DFT results

According to LAK, Re₂C [No. 194] has a density of states within about 0.4 eV of the Fermi level of 0.229 states/eV per atom.